Simulation summary

fcc NbH<sub>2</sub> by DFT (LDA) (remark: without LO-TO splitting) -> highest-frequency Γ mode without LO–TO splitting 1316 cm^-1